Simulation summary

formula & space group & method & result \\
\hline
Cs3LaCe2Te6 & C2/m, #12 & r²SCAN+rVV10 & electrons per atom (filled shells, Cs 5p) 6.0; band centre from the valence band top (filled shells, Cs 5p) -9.05 eV; electrons per atom (filled shells, La 5d) 1.8; electrons per atom (filled shells, La 4f) 0.2; band centre from the valence band top (filled shells, La 4f) -1.45 eV; electrons per atom (filled shells, Ce 5d) 1.7 \\
LiNiInF6 & P4_2nm, #102 & r²SCAN+U & electrons per atom (filled shells, Ni 3d) 8.1; band centre from the valence band top (filled shells, Ni 3d) -1.32 eV; electrons per atom (filled shells, In 5s) 0.4; band centre from the valence band top (filled shells, In 5s) -5.25 eV; electrons per atom (filled shells, In 5p) 0.5; band centre from the valence band top (filled shells, In 5p) -3.68 eV \\